Computed values

r2SCAN on HSE06 geometries gives a Mo substitutional on In in c-indium sesquioxide (charge +2, spin 1/2, on the In site with 6 O at a mean 2.19 Å, about C2 symmetry, nucleus: In with 6 O at 2.10 to 2.44 Å, 3.44 Å from the atom with the most spin, mean of 2 alike) (remark: the isotropic part lacks core polarization) an A$_{iso}$(¹¹⁵In) of 42.7 MHz and an anisotropic ¹¹⁵In hyperfine interaction constant b (A∥ = a + 2b) of 0.54 MHz.
DD-PBE0 on HSE06 geometries predicts that antisite In on the P sublattice in zinc blende indium monophosphide [F-43m] (charge +3, spin 1/2, about Cs symmetry, nucleus: In with 4 P at 2.54 to 2.57 Å, 6.52 Å from the atom with the most spin, mean of 2 alike) (remark: this charge is never the stable one; the isotropic part lacks core polarization) has an A$_{iso}$(¹¹⁵In) of 17.7 MHz and an anisotropic ¹¹⁵In hyperfine interaction constant b (A∥ = a + 2b) of 4.37 MHz.